Zr4RhCu in I422 was studied in GGA-PBEsol, where its lowest principal resistivity ρ_min at 300 K (phonon scattering only) equals 86.71 uOhm cm, its ratio of the resistivity along the least conductive direction to that along the most conductive equals 1.29, its ρph(77 K) from Ziman's resistivity formula equals 18.71 uOhm cm, its temperature coefficient of resistivity (TCR) due to electron-phonon scattering at 300 K equals 0.351 % per K, its τ_Drude(300 K) equals 5.0 fs and its plasma frequency (PBEsol) equals 3.11 eV.
HfSiTe (hafnium silicon telluride) in P4/nmm was studied in r²SCAN, where its lowest principal resistivity ρ_min at 300 K (phonon scattering only) equals 10.96 uOhm cm, its ratio of the resistivity along the least conductive direction to that along the most conductive equals 18.36, its ρph(77 K) from Ziman's formula with r2SCAN equals 1.82 uOhm cm, its temperature coefficient of the phonon-limited resistivity at 300 K in r2SCAN equals 0.396 % per K, its Drude momentum relaxation time at T = 300 K calculated with r²SCAN equals 22.4 fs and its unscreened plasma frequency ωp from the r²SCAN functional equals 3.70 eV.
LaPdAl3 in I4mm was studied in GGA-PBEsol, where its lowest principal resistivity ρ_min at 300 K (phonon scattering only) equals 23.23 uOhm cm, its ratio of the resistivity along the least conductive direction to that along the most conductive equals 1.47, its ρph(77 K) from Ziman's resistivity formula equals 4.21 uOhm cm, its temperature coefficient of resistivity (TCR) due to electron-phonon scattering at 300 K equals 0.37 % per K, its τ_Drude(300 K) equals 10.5 fs and its plasma frequency (PBEsol) equals 4.24 eV.
Within GGA-PBEsol, rock salt scandium phosphide in Fm-3m is found to have a lowest principal resistivity ρ_min at 300 K (phonon scattering only) of 12.14 uOhm cm, a ratio of the resistivity along the least conductive direction to that along the most conductive of 1.00, a ρph(77 K) from Ziman's resistivity formula of 0.74 uOhm cm, a temperature coefficient of resistivity (TCR) due to electron-phonon scattering at 300 K of 0.43 % per K, a τ_Drude(300 K) of 38.3 fs and a plasma frequency (PBEsol) of 3.24 eV.